{"formula": "bare Co(0001)", "case": "surface Co atom (bonded to 9 Co, and to O of the adsorbate; 0.1 Å above the adsorbate-free surface's top heavy atom; one of 2 alike) beside intact adsorbed tBuCOOH, coverage 1.19 per nm²", "xc": "PBEsol ΔSCF on r2SCAN+rVV10 geometries", "remark": "its lab check passed, but had no case like this; about the mean of a spin-split line", "Co 2p3/2 CLS relative to the substrate component [eV]": -0.24}